Simulation summary

When Sr3Fe2O8 (R-3m) is calculated with r2SCAN+U, the iron 3d occupation number per atom is 5.7, the occupied Fe 3d band center relative to the valence band maximum is -5.39 eV, the oxygen 2p occupation number per atom is 5.0 and the occupied O 2p band center relative to the valence band maximum is -2.95 eV.

We ran r2SCAN+U on Na2FeCl2F4 (C2/m) and found that its density-of-states mass of conduction electrons is 20 m_0, its effective density of states in the conduction band at 300 K is 2.3e+21 per cm³, its ΔE to next CB (same spin) is 1.40 eV, its hole mass is 8.2 m_0, its density of states effective mass of holes is 12 m_0 and its effective density of states in the valence band at 300 K is 1e+21 per cm³.